Within MS-B86bl, intermetallic ScMn2Ga4 [I4/mmm] (remark: doubtful: it includes the strain energy of another functional's geometry) is found to have a formation energy of -0.38 eV per atom.
Within PET-OMat-S (machine-learned potential), La2AsSe [C2/c] is found to have a formation energy of -1.83 eV per atom.
Fe2Cd2Ge2N [C2/m] was studied in PBEsol+DMFT, where its largest lasting moment of a d shell in the paramagnet equals 0.296 μB, its largest instantaneous moment of a d shell equals 1.797 μB and its mass enhancement of the quasiparticles equals 1.359.
cubic BaFeO3 [Pm-3m] (-2.4% uniaxial strain along [111]) was studied in r²SCAN+SOC, where its density of states within about 0.2 eV of the Fermi level equals 0.143 states/eV per atom, its largest spin moment on one atom equals 3.437 μB and its largest orbital moment on one atom, in size equals 0.014 μB.